A nanosheet of Pd5SnSe2 (space group I4/mmm, tetragonal) (1 layer thick) was studied in r2SCAN+D3(BJ) (remark: doubtful), where its density of electronic states g(E) within roughly 0.2 eV on either side of the Fermi level equals 0.455 states/eV per atom.
Within BEEF-vdW, Ca3CuN2O (space group P4/mmm, tetragonal) is found to have a density of electronic states g(E) within roughly 0.2 eV on either side of the Fermi level of 0.542 states/eV per atom.